Calculated properties

compound  symmetry  method  static dielectric constant  experiment
Mn2Ca3Si4O14  C2/c  r²SCAN+U and HSE06  11.1  -
AlAgTeSe  Cc  r²SCAN and r²SCAN+rVV10  9.0  -
potassium silicide (KSi)  I4_1/acd  DFT-r2SCAN  10.4  -
Ba3SrZn2W2O12  R3m  DFT-r2SCAN  35.5  -
RbHSO4  P21/c  DFT-r2SCAN  5.5  static permittivity 7 (298 K, eps11, at 100 kHz)
α-CsCl  Pm-3m  r²SCAN and r²SCAN+rVV10  6.7  static permittivity 6.95
Mg7Mn5O12 (magnesium manganese oxide)  P3m1  r²SCAN+U and HSE06  13.9  -
V2Te2O7F2  P-1  r²SCAN+U+rVV10 and HSE06  15.8  -
Zn2TaMoO6 (zinc tantalum molybdenum oxide)  P2_1/m  r²SCAN+U and HSE06  76.4  -
rubidium bromate (RbBrO3)  R3m  DFT-r2SCAN  5.9  -
zincblende magnesium telluride  -  r²SCAN and r²SCAN+rVV10  7.2  MgTe (β, wurtzite, P63mc): static permittivity 6.1
ruthenium tetracarbonyl (RuC4O4)  Ibam  r²SCAN and r²SCAN+rVV10  6.4  -
AlOF  Pnma  DFT-r2SCAN  6.4  -
Ca2SiO3Cl2  I4/m  DFT-r2SCAN  9.7  -
RbCrV2O7 (rubidium chromium vanadium oxide)  P2/c  r²SCAN+U and HSE06  12.7  -
C4H12AgNS5  Cc  r²SCAN and r²SCAN+rVV10  4.6  -
strontium peroxide (SrO2)  Pnma  DFT-r2SCAN  8.7  -
Ca3Be2(HPO4)2(PO4)2·4H2O  P-1  DFT-r2SCAN  7.2  -
Mg2ScCr3S8 (magnesium scandium chromium sulfide)  R-3m  r²SCAN and HSE06  10.6  -
RbGeIO6  P312  DFT-r2SCAN  6.9  -
ZnSn2F6  P21/c  DFT-r2SCAN  7.6  -
CaMg2P2O8  P-3  DFT-r2SCAN  6.7  -
Rb3MnH5  I4/mcm  r²SCAN and HSE06  8.0  -
Sr7SnB6O18  R-3  DFT-r2SCAN  11.2  -